At the r2SCAN+rVV10 level, LaBr4O2(ClO2) [Pc] shows a density of 4.66 g/cm³, an energy above competing phases of 175 meV/atom and a cohesive energy of 3.21 eV/atom.